r2SCAN run on Mg3HfZr2N6 [No. 12] finished: hole mass (at 19° from [10−1]) = 0.81 m_e, hole mass (along b) = 0.95 m_e, hole mass (at 22° from [101]) = 0.96 m_e
r2SCAN run on PdPtBi2 [No. 164] finished: formation energy = -0.3 eV/atom